First-principles data

amorphous Al$_{2}$O$_{3}$ with 7.2 OH groups/nm², C atom (bonded to 3 C and Hf; one of 2 alike) of intact adsorbed Hf(MeCp)2Me(OMe), coverage 0.45 × 10¹⁴ cm⁻²; HSE06 ΔSCF on r²SCAN+rVV10 geometries (remark: not checked against measurements; one small patch, and a learned potential made the glass; the surface is metastable, as it has a lower form; a bond of the surface opens); core-level C 1s binding-energy shift (relative to C bonded to 3 C and Hf in gaseous Hf(MeCp)2Me(OMe)) -0.42 eV
Re_5/ZrN(100) (clean surface), energetically best mounded or standing shape; r²SCAN+rVV10; shortest Re-Re distance within the cluster 2.47 Å; shortest distance to a surface N atom 2.05 Å; net Bader charge on the cluster -1.20 e; net Hirshfeld spin moment on the cluster 0.0 μB; adhesion energy against the free cluster frozen in this shape (positive if bound) 14.45 eV
the reaction Ru(C2H5)Cp(CO)2* → Ru(CH3CH)Cp(CO)2* + H* on Ru(0001) precovered with 10.1 O per nm², 1.59 nm² cell; harmonic transition-state theory on r²SCAN+rVV10//rev-vdW-DF2 (remark: the same calculation in rev-vdW-DF2 missed its lab check on clean surfaces' barriers; the barrier may be too high, as the path starts above the reactants' lowest state; may be too fast, as any rise to the separated fragments isn't counted); log10 of the forward rate constant in s⁻¹ (200 °C) 0.2; log10 of the forward rate constant in s⁻¹ (300 °C) 2.4; log10 of the forward rate constant in s⁻¹ (400 °C) 3.9
adsorbate-free Ti(0001), C atom (in C3H7O; bonded to H, O and 2 C) of reacted iPrOH (split into C3H7O (on Ti) and H (on Ti)), coverage 0.84 × 10¹⁴ cm⁻²; PBEsol ΔSCF on r²SCAN+rVV10 geometries (remark: not checked against measurements; other products may be lower); core-level C 1s binding-energy shift (relative to C bonded to H, O and 2 C in gaseous iPrOH, after adding the adsorbate-free surface's work function) -1.08 eV